{"compound": "Fe₈Co₂Si", "space_group": "C2/m", "method": "DFT (r2SCAN)", "E_form [eV/atom]": -0.12}
{"compound": "KSrCa₃Co₈GaGe₇", "space_group": "I4mm", "method": "r2SCAN+rVV10", "shear modulus [GPa]": 28, "Young's modulus (Y) [GPa]": 69}